Simulation summary

crystal & symmetry & method & heat of formation [eV atom⁻¹] \\
\hline
tetragonal lanthanum cobalt boride LaCo$_{4}$B$_{4}$ & P4$_{2}$/n & DFT-PBE & -0.4 \\
tetragonal scandium molybdenum nitride ScMoN$_{3}$ & P4mm & DFT-PBE & -0.7 \\